Computed values

Calculations on HgZn2Se3 in Imm2 (bands: hse06, direction: fastest, kelvin: 300, field: 100, length: 50) with ensemble Monte Carlo (on r2SCAN's valleys corrected by HSE06) yield a mean electron velocity over the first 50 nm of travel (E = 100 kV/cm) of 4.03 10⁷ cm/s and a μ_e along the field (Monte Carlo) of 1100 cm2/V·s. Calculations on AgInGa2As2S2 in Pmc2_1, no. 26 (bands: hse06, direction: fastest, kelvin: 300, field: 100, length: 50) with ensemble Monte Carlo (on r2SCAN's valleys corrected by HSE06) yield a mean electron velocity over the first 50 nm of travel (E = 100 kV/cm) of 4.73 10⁷ cm/s and a μ_e along the field (Monte Carlo) of 2800 cm2/V·s.